First-principles data

r²SCAN gives the V_Co (q = 0) defect in Ru2CoPtAl4 (No. 65) (supercell size: 32 atoms) a density of states within about 0.4 eV of the Fermi energy of 0.409 states/eV per atom, a spin polarization near EF of -10.86 %, a net μ_spin per cell of 1.666 Bohr magnetons and a highest spin moment of any atom of 0.878 Bohr magnetons.
GGA-PBEsol predicts that the F_S defect (6-fold site) in Nb3S4 (No. 176) (substitution level 1/16) has a density of states within about 0.4 eV of the Fermi energy of 0.421 states/eV per atom.
GAM gives Mg3AgIn12 (No. 123) a density of states within about 0.4 eV of the Fermi energy of 0.432 states/eV per atom.
HSE gives the V_Nb (q = 0) defect (next to 12 Fe and 4 Nb) in Nb3Fe7CoAl (No. 156) (supercell size: 36 atoms) (remark: not the ground state) a density of states within about 0.4 eV of the Fermi energy of 0.415 states/eV per atom, a spin polarization near EF of 7.35 %, a net μ_spin per cell of 51.77 Bohr magnetons and a highest spin moment of any atom of 3.014 Bohr magnetons.